First-principles data

According to PBE, a sheet of TaW2S6 (remark: doubtful: it includes the strain energy of another functional's geometry) has a mixing energy relative to isostructural WS2 and TaS2 sheets of 11.60 meV per atom.